Crystal & Symmetry & System & Method & Remark & Result \\
\hline
wurtzite-stannite CdCu$_{2}$SiSe$_{4}$ & - & H$_{i}$ defect & r2SCAN with HSE06 band edges & - & transition level ε(+1/−1) measured from the VBM 0.78 eV; transition level ε(+1/−1) measured down from the CBM 0.79 eV \\
AcBi3S6 & P21/m & Ac on Bi's site, site 2e at 0.81 0.25 0.52 & DD-RSH-CAM & further charges may be stable & transition level ε(+2/0) measured from the VBM 0.23 eV; transition level ε(+2/0) measured down from the CBM 1.86 eV \\